Simulation summary

When thermal ALD of Ni on Ni(111) from Ni(tmeda)Cl2, then CH3CH2I, then H2 (doses: 10 Pa for 2 s then 100 Pa for 10 s then 100 Pa for 10 s, with 5 s purges, tmeda: tetramethylethylenediamine) is calculated with a mean-field microkinetic model on optB88-vdW//rev-vdW-DF2 (worse than guessing on published processes) (remark: this model missed its lab check; the model has no sink for the precursor's carbon, so any that stays limits growth; no growth of Ni, with solid C favoured; that may be false, as this functional puts deposition too far uphill), the net Ni growth per cycle (100 °C) is 0.00 atoms/nm².